Computed values

hydrolytic cleavage of the germanium–oxygen bond of the GeO2 model compound Ge(OH)3-OGe(OH)3 by H3O⁺ in aqueous acid (2 extra explicit H2O, [etchant] = 1 M, associative pathway) was studied in LC-ωPBE-D3(BJ)/SMD//B3LYP-D4 (remark: this method missed its lab check; probably too high, as the hydronium must stay beside the bond), where its effective activation Gibbs energy at 25 °C (maximum rise above the lowest preceding minimum, reactants included) equals 48.5 kJ mol⁻¹ and its log₁₀(k_TST/s⁻¹) per bond (25 °C, [etchant] = 1 M) equals 4.3.
the aqueous cleavage of the Si-Si bond of Si(OH)3-Si(OH)3 (a cluster model of silicon) by water (3 further explicit waters, in pure water, associative path) was studied in LC-ωPBE-D3(BJ)/SMD//B3LYP-D4 (remark: this method missed its lab check), where its effective activation Gibbs energy at 25 °C (maximum rise above the lowest preceding minimum, reactants included) equals 123.9 kJ mol⁻¹ and its log10 of the Eyring rate constant per bond (s⁻¹) in pure water at 25 °C equals -8.9.
aqueous Si-O scission with OH⁻ as the etching species (SiF3-OSi(OH)3 cluster for SiO2) (4 extra explicit H2O, [etchant] = 1 M, associative pathway) was studied in ωB97M-V/C-PCM//B3LYP-D4 (remark: this method missed its lab check), where its effective activation Gibbs energy at 25 °C (maximum rise above the lowest preceding minimum, reactants included) equals 65.1 kJ mol⁻¹ and its log₁₀(k_TST/s⁻¹) per bond (25 °C, [etchant] = 1 M) equals 1.4.
Si-N bond breaking by 2 HF (aqueous, Si3N4 cluster model Si(NH2)F2-NHSiH3) (extra explicit H2O: 3, etchant: 1 mol/L, preassociated, mechanism: associative) was studied in PBE0-D3(BJ)/SMD//B3LYP-D4 (remark: this method missed its lab check; probably overstates the barrier, as another protonated group would leave first; rough, as its top isn't a saddle; ωB97M-V's Si-N barriers are far below those from measured etch rates), where its effective activation Gibbs energy at 25 °C (maximum rise above the lowest preceding minimum, reactants included) equals 48.1 kJ mol⁻¹ and its lg(k/s⁻¹) per bond from Eyring theory at 25 °C and c(preassociated etchant) = 1 mol/L equals 4.4.
Within r2SCAN-D4/SMD//B3LYP-D4, the aqueous-phase oxidation of SiH3-GeH3 (a cluster representing SiGe) at the Si-Ge bond by the ClO⁻ ion (oxidation in a single elementary step, 1 molar etchant, 3 more waters included explicitly) (remark: this method missed its lab check; only the oxidant's O transfer was searched, and its Cl transfer may be much faster; ωB97M-V's barriers for Ge and SiGe are far above those from measured etch rates) is found to have an effective activation Gibbs energy at 25 °C (maximum rise above the lowest preceding minimum, reactants included) of 31.8 kJ mol⁻¹ and a log₁₀(k_TST/s⁻¹) per bond (25 °C, [etchant] = 1 M) of 7.2.
aqueous Si-Ge scission with HF2⁻ as the etching species (SiH2(GeH3)-GeH3 cluster for SiGe) (associative alternative to the lowest reaction path identified, at 1 M etchant with 2 more explicit waters) was studied in LC-ωPBE-D3(BJ)/SMD//B3LYP-D4 (remark: this method missed its lab check; ωB97M-V's barriers for Ge and SiGe are far above those from measured etch rates), where its effective activation Gibbs energy at 25 °C (maximum rise above the lowest preceding minimum, reactants included) equals 108.1 kJ mol⁻¹.
Within r2SCAN-D4/SMD//B3LYP-D4, Si-N bond breaking by H2O (aqueous, Si3N4 cluster model SiF3-NHSiH3) (extra explicit H2O: 2, medium: pure water, mechanism: associative) (remark: this method missed its lab check; ωB97M-V's Si-N barriers are far below those from measured etch rates) is found to have an effective activation Gibbs energy at 25 °C (maximum rise above the lowest preceding minimum, reactants included) of 37.6 kJ mol⁻¹ and a log10 of the Eyring rate constant per bond (s⁻¹) in pure water at 25 °C of 6.2.
Within LC-ωPBE-D3(BJ)/SMD//B3LYP-D4, the cleavage of the Si–Si bond in the Si cluster model SiH(SiH3)2-SiH3 by aqueous F⁻ (3 extra explicit H2O, [etchant] = 1 M, associative pathway) (remark: this method missed its lab check) is found to have an effective activation Gibbs energy at 25 °C (maximum rise above the lowest preceding minimum, reactants included) of 131.1 kJ mol⁻¹ and a log₁₀(k_TST/s⁻¹) per bond (25 °C, [etchant] = 1 M) of -10.2.
Within r2SCAN-D4/SMD//B3LYP-D4, aqueous Ge-Si scission with OH⁻ as the etching species (Ge(SiH3)(OH)2-SiH3 cluster for SiGe) (associative alternative to the lowest reaction path identified, at 1 M etchant with 2 more explicit waters) (remark: this method missed its lab check; ωB97M-V's barriers for Ge and SiGe are far above those from measured etch rates) is found to have an effective activation Gibbs energy at 25 °C (maximum rise above the lowest preceding minimum, reactants included) of 56.3 kJ mol⁻¹.
the aqueous cleavage of the Si-N bond of SiF3-NHSiH3 (a cluster model of silicon nitride) by F⁻ (4 further explicit waters, etchant at 1 mol/L, associative path) was studied in ωB97M-V/SMD//B3LYP-D4 (remark: this method missed its lab check; ωB97M-V's Si-N barriers are far below those from measured etch rates), where its effective activation Gibbs energy at 25 °C (maximum rise above the lowest preceding minimum, reactants included) equals 45.8 kJ mol⁻¹ and its log₁₀(k_TST/s⁻¹) per bond (25 °C, [etchant] = 1 M) equals 4.8.
the aqueous cleavage of the Ge-Si bond of Ge(OH)2-Si on an edge of a ten-atom cage cut from silicon and capped with H, as on a (100) face, with Si elsewhere (a cluster model of SiGe) by HF (3 further explicit waters, etchant at 1 mol/L, an alternative to the lowest path found, associative path) was studied in PBE0-D3(BJ)/SMD//B3LYP-D4 (remark: this method missed its lab check; ωB97M-V's barriers for Ge and SiGe are far above those from measured etch rates), where its effective activation Gibbs energy at 25 °C (maximum rise above the lowest preceding minimum, reactants included) equals 125.4 kJ mol⁻¹.
Within LC-ωPBE-D3(BJ)/SMD//B3LYP-D4, the breaking of the Sc-N bond in a cluster model of ScN, Sc(OH)F(H2O)-NHSc(OH)2(H2O), on reaction with H3PO4 in the aqueous phase (3 additional explicit water molecules, 1 M etchant, pathway in which the metal first binds the incoming group) (remark: this method missed its lab check; the metal has fewer neighbors than in many solids, so may react far more easily than its film; the metal may hold too few waters; ωB97M-V's barriers on metals are below measured ones; forms with a further bridge, which can be much lower, were left out) is found to have a free energy of activation ΔG_act (25 °C, max. rise from reactants or any prior minimum, even off-path) of 54.0 kJ mol⁻¹ and a log₁₀(k_TST/s⁻¹) per bond (25 °C, [etchant] = 1 M) of 3.3.
F⁻-induced Mo–O bond scission in the MoO3 model cluster MoO2(OH)-OMoO2OH in water (1 further explicit water, [etchant] = 1 M, path with the metal binding the incoming group first) was studied in r2SCAN-D4/SMD//B3LYP-D4 (remark: this method missed its lab check; the metal has fewer neighbors than in many solids, so may react far more easily than its film; the metal may hold too few waters; with so few waters the barrier may be far off; ωB97M-V's barriers on metals are below measured ones; forms with a further bridge, which can be much lower, were left out), where its effective activation Gibbs energy at 25 °C (maximum rise above the lowest preceding minimum, reactants included) equals 25.6 kJ mol⁻¹ and its log₁₀(k_TST/s⁻¹) per bond (25 °C, [etchant] = 1 M) equals 8.3.
the aqueous oxidation of the In-As bond of InCl2(H2O)-AsH2 (a cluster model of InAs) by Br2 (3 further explicit waters, etchant at 1 mol/L, an alternative to the lowest path found, multistep oxidation) was studied in ωB97M-V/SMD//B3LYP-D4 (remark: this method missed its lab check; rough, as a constrained structure stands in for a saddle; the metal has fewer neighbors than in many solids, so may react far more easily than its film; the metal may hold too few waters; ωB97M-V's barriers on metals are below measured ones), where its effective activation Gibbs energy at 25 °C (maximum rise above the lowest preceding minimum, reactants included) equals 15.8 kJ mol⁻¹.
Within ωB97M-V/SMD//B3LYP-D4, the Si-Ge bond-breaking step in wet etching of SiGe (modeled by the Si(GeH3)(OH)2-GeH3 cluster) by liquid water (no further explicit waters, etchant at 1 mol/L, an alternative to the lowest path found, direct path with no adduct) (remark: this method missed its lab check; ωB97M-V's barriers for Ge and SiGe are far above those from measured etch rates) is found to have an effective activation Gibbs energy at 25 °C (maximum rise above the lowest preceding minimum, reactants included) of 126.4 kJ mol⁻¹.
oxidation in aqueous solution of the Si-Si bond in Si(OH)F-Si on an edge of a ten-silicon-atom cage capped with H, mimicking a (100) face, by H2O2 together with HF (3 additional explicit waters, 1 M preassociated etchant, alternative (not the lowest) path, multistep oxidation) was studied in ωB97M-V/SMD//B3LYP-D4 (remark: this method missed its lab check), where its effective activation Gibbs energy at 25 °C (maximum rise above the lowest preceding minimum, reactants included) equals 73.6 kJ mol⁻¹.